Simulation summary

[r2SCAN] PbB2O3F2 [P31m]: highest phonon frequency ω_max = 1160 cm-1, frequency of the highest longitudinal optical (LO) mode at the Γ point = 1143 cm-1, average phonon frequency = 527 cm-1, TD derived from the average phonon frequency = 1012 K, width of the widest forbidden frequency range between phonon bands = 77 cm-1, vibrational energy at 0 K = 98.1 meV/atom
[r2SCAN] DyCu4Al8 [I4/mmm]: highest phonon frequency ω_max = 390 cm-1, average phonon frequency = 218 cm-1, TD derived from the average phonon frequency = 418 K, width of the widest forbidden frequency range between phonon bands = 18 cm-1, vibrational energy at 0 K = 40.5 meV/atom, specific heat cv at 298 K = 0.463 J/g·K
[r2SCAN] Sr4Zr4O11 [Pm] (remark: may be too low, without LO-TO splitting): highest phonon frequency ω_max = 779 cm-1
[r2SCAN] M-fergusonite lutetium niobate: highest phonon frequency ω_max = 844 cm-1, frequency of the highest longitudinal optical (LO) mode at the Γ point = 842 cm-1, average phonon frequency = 364 cm-1, TD derived from the average phonon frequency = 698 K, width of the widest forbidden frequency range between phonon bands = 29 cm-1, vibrational energy at 0 K = 67.7 meV/atom
[r2SCAN+rVV10] Ba2Cd2Sb3 [C2/m] (remark: may be too low, without LO-TO splitting): highest phonon frequency ω_max = 177 cm-1
[r2SCAN+rVV10] AuInTe2 [I-42m]: highest phonon frequency ω_max = 199 cm-1, frequency of the highest longitudinal optical (LO) mode at the Γ point = 195 cm-1, average phonon frequency = 100 cm-1, TD derived from the average phonon frequency = 192 K, width of the widest forbidden frequency range between phonon bands = 22 cm-1, vibrational energy at 0 K = 18.7 meV/atom
[r2SCAN+U] BiCoO(PO4) [P21/c]: highest phonon frequency ω_max = 1112 cm-1, average phonon frequency = 413 cm-1, TD derived from the average phonon frequency = 793 K, width of the widest forbidden frequency range between phonon bands = 338 cm-1, vibrational energy at 0 K = 76.9 meV/atom, specific heat cv at 298 K = 0.377 J/g·K
[r2SCAN+U] ZnNiP4O12 [C2/c]: highest phonon frequency ω_max = 1378 cm-1, frequency of the highest longitudinal optical (LO) mode at the Γ point = 1364 cm-1, average phonon frequency = 522 cm-1, TD derived from the average phonon frequency = 1002 K, width of the widest forbidden frequency range between phonon bands = 122 cm-1, vibrational energy at 0 K = 97.1 meV/atom